Formula  Symmetry  Case  Theory  Result
HfMg2O4  C2/m, no. 12  -1.5% biaxial strain in the (100) plane  r2SCAN50  calculated band gap 8.9 eV
CaAl2TiO6  R3  -  DFT (PBEsol)  volume 10 Å^3/atom
LiLa2AgO2Se2  P-4m2  -  MGGAC  calculated band gap 3.0 eV
Au2InSn  R3m, no. 160  -  r2SCAN+D3(BJ)-ATM  volume 23 Å^3/atom